aluminum oxide in R-3, #148
functional: rSCAN
remark: doubtful: it includes the strain energy of another functional's geometry
formation energy: -3.32 eV/atom
lab value: Al2O3 (corundum, R-3c): formation enthalpy = -1675.7 kJ/mol (298 K, calorimetry)

indium aluminum nitride (In2AlN3) in P3m1, #156, Ge_Al defect (site 2 of 2), 1 in 6
functional: PBEsol
lattice constant a: 3.399 Å
lattice constant c: 16.70 Å
mean distance from the doped site to its 4 nearest neighbours: 1.979 Å
change in volume per atom: 1.079 %

GeSi3 in P3m1, (11-20) surface, 5.8 Å film, hydrogen-capped
functional: PBEsol
electron affinity: 3.06 eV

ordered GaP0.5As0.5(11-20) surface in R3m, #160, 9.7 Å film
functional: LDA
ionization potential: 5.26 eV

Ga5PAs4 in R3m, (11-20) surface, 8.1 Å film
functional: LDA
ionization potential: 5.11 eV

titanium(II) sulfide, thin (11-20)-oriented layer, about 11 Å thick, with Se for the outermost S
functional: PBEsol
magnetic moment: 0.22 μB/atom

iron cobalt boride (FeCoB2) in Pmc2_1, #26, (010)-oriented surface, 11.7 Å film
functional: PBEsol
theoretical band gap: 0.00 eV

cesium copper silver oxide (Cs6CuAgO2) in P-6m2, #187
functional: PBEsol
volume: 37.9 Å³/atom

tungsten molybdenum silicide (W2MoSi6) in Fmmm, #69, neutral v_W defect, 27-atom cell
functional: optB88-vdW
density of states within about 0.4 eV of the Fermi level: 0.157 states/eV per atom

ilmenite-type LiNbO3 in R-3, Cd substituting for Li, 1 in 8
functional: PBE
theoretical widest gap near the Fermi level: 3.621 eV
theoretical gap between filled and empty levels: 0.000 eV
lab value: undoped LiNbO3 (trigonal, R3c): band gap = 4.0 eV

CoB in Pnma, (001) surface, 5.8 Å film
functional: MACE-MPA-0 (machine-learned potential)
surface energy: 2.54 J/m2

ordered In0.8Al0.2P0.6Sb0.4 in Cm, #8, neutral v_P defect (site 2 of 3), 30-atom cell, from the pure elements
functional: PBEsol
formation energy: 2.36 eV

titanium iridium oxide (TiIrO4) in Cmmm, #65, (010)-oriented surface, 13.0 Å film
functional: MACE-MPA-0 (machine-learned potential)
surface energy: 0.57 J/m2

ordered Ge1.5Si1.5N4 in P-6, #174, neutral v_N defect (next to 3 Si), 28-atom cell, from the pure elements
functional: LDA
remark: doubtful: it includes the strain energy of another functional's geometry
formation energy: 6.21 eV

hafnium titanium niobium nitride (HfTiNbN3) in I4mm, #107, (110)-oriented surface, 8.7 Å film
functional: MACE-MPA-0 (machine-learned potential)
surface energy: 1.20 J/m2

ordered In0.5Al0.5P0.25Sb0.75 in Pmm2, #25
functional: MACE-MPA-0 (machine-learned potential)
bulk modulus: 51 GPa

rucklidgeite (PbBi2Te4), ultrathin sheet, 1 layer
functional: rev-vdW-DF2
cleavage energy: 0.34 J/m2

GeSb2Se4 in R3m, neutral Ge vacancy, 28-atom cell
functional: rev-vdW-DF2
mean outward shift of the defect site's first shell of neighbours: -0.004 Å
largest shift of a host atom: 0.210 Å

Ba2SrZrTi2O9 in P-3m1
functional: PBEsol
mean electronic relative permittivity: 5.894
long-wavelength refractive index (mean over directions): 2.428
birefringence (extraordinary less ordinary index): -0.004

tantalum molybdenum nitride (TaMoN2) in P-3m1, #164, neutral v_N defect, 36-atom cell, from the pure elements
functional: PBE
remark: doubtful: it includes the strain energy of another functional's geometry
formation energy: 2.61 eV

ordered AlTa0.5Nb0.5O4 in P2, #3
functional: PBE0@PBE
theoretical band gap: 5.92 eV

sodium lithium bismuth sulfide (Na2LiBi3S6) in C2/m, #12
functional: PBE
formation energy: -0.75 eV/atom

potassium cadmium phosphide (KCd4P3) in R-3m, #166, neutral v_P defect (4-fold site), under -3% of biaxial strain in the (0001) plane, 32-atom cell
functional: PBEsol
remark: doubtful
net spin moment of the cell: 0.265 μB
largest spin moment on one atom: 0.013 μB

zinc-blende SiGe in F-43m, (110) surface, 13.7 Å film, hydrogen-capped
functional: HSE06@PBE
theoretical smallest direct gap: 1.496 eV